First-principles data

Calculations on the AgZn4 (001) surface (space group C2/m) (film thickness 11.0 Å) with DFT (PBEsol) yield a work function Φ of 4.25 eV.
Calculations on a neutral Te vacancy in Y2O2Te (space group I4/mmm) (25-atom cell, from the pure elements) with rev-vdW-DF2 (remark: doubtful: it includes the strain energy of another functional's geometry) yield an energy of formation of 3.69 eV.
Calculations on a sheet of Sc2O2ClBr (space group Pmm2) (1 layer) with r2SCAN+D3(BJ)-ATM yield a mh* (harmonic average over directions) of 1.121 m_e.
Calculations on the point defect As_Sb in Pd6SiSb2 (space group P31m) (1-in-12 replacement) with rMS-RPBEl (remark: doubtful: it includes the strain energy of another functional's geometry) yield a substitution energy of 0.16 eV.
With DFT (PBEsol), we obtain for Ta2CoNi5Al4 (space group I4/mmm) a cell volume per atom of 12.3 Å³/atom.
With hybrid DFT (HSE06), we obtain for the K2NiF4-type Sr2TiO4 (100) surface (film thickness 3.9 Å) an electron affinity χ of 1.02 eV.
Calculations on NaLiPb2S3 (space group Cm) with DFT (LDA) yield an E_f of -0.91 eV atom⁻¹.
With DFT (LDA), we obtain for the Cd2OS (010) surface (space group Cm) (film thickness 7.7 Å) a valence band maximum below the vacuum level of 5.96 eV.
With DFT (PBEsol), we obtain for LaYLu4N6 (space group C2) a cell volume per atom of 14.1 Å³/atom.
Calculations on the neutral point defect Hf_W (site 1 of 6) in ordered Hf0.5Ti0.5W7 (space group Cmmm) (vs. pure elements, 32 atoms/cell) with DFT (r2SCAN) yield an energy of formation of 0.57 eV.
With SOGGA, we obtain for Ge substituting for Ga (10-fold site) in BaZn2Ga6 (space group P4/mmm) (1 in 24) (remark: doubtful: it includes the strain energy of another functional's geometry) a substitution energy of 0.26 eV.
Calculations on the point defect Na_Ir in rutile-type IrO2 (1-in-8 replacement) with DFT (PBEsol) yield a substitution energy of -0.03 eV.
Calculations on the Sc4BBrCl4 (010) surface (space group C2/m) (film thickness 3.6 Å) with hybrid DFT (HSE06) (remark: doubtful: it includes the strain energy of another functional's geometry) yield a surface energy σ of 0.70 J/m^2.
Calculations on an isolated sheet of SnTeS4 (space group Pmn21) (2-layer-thick film) with HISS yield a calculated energy gap of 1.54 eV.
Calculations on Hg2SeTe (space group Pmn21) with hybrid DFT (HSE06) yield a calculated energy gap of 0.00 eV.
With DFT (r2SCAN), we obtain for a neutral Mg-on-Ga antisite in SrMg2AuGa (space group I4mm) (25-atom cell, from the pure elements) an energy of formation of 0.93 eV.
With HSEsol, we obtain for thortveitite-type Sc2Ge2O7 (space group C2/m) a calculated energy gap of 6.25 eV.
With DFT (r2SCAN), we obtain for ordered Sn0.5Si0.5O2 (space group P63mc) a CBM effective mass of 0.51 m_e.
Calculations on the Nb2V2CN3 (11-20) surface (space group P3m1) (film thickness 5.8 Å) with DFT (r2SCAN) yield a density of states within about 0.2 eV of the Fermi energy of 0.288 states/eV per atom, a spin polarization around the Fermi energy of 44.00 % and a maximum local spin moment of 1.249 μB.
With DFT (r2SCAN), we obtain for the Sc4FeBi (001) surface (space group C2/c) (film thickness 5.2 Å) an average nearest-neighbor distance of 2.506 Å, a distance between the top and bottom atomic planes of the slab of 4.192 Å and a shortest interatomic distance of 2.229 Å.
With HSE03+SOC, we obtain for the full-Heusler MgPd2Sb (110) surface (film thickness 4.6 Å) a calculated energy gap of 0.00 eV.
Calculations on the point defect Mg_Na (5-fold site) in Na2MnP2O7 (space group P-1) (1-in-8 replacement) with DFT (r2SCAN) yield a substitution energy of 1.44 eV.
Calculations on the CsRbHOCl (010) surface (space group Cm) (film thickness 8.6 Å) with HSEsol yield a calculated lowest direct bandgap of 4.101 eV.
Calculations on Cl substituting for N (next to 6 Hf) in Hf3ZrCN2 (space group R3m) (1 in 8) with optB88-vdW (remark: doubtful: it includes the strain energy of another functional's geometry) yield a substitution energy of 3.76 eV.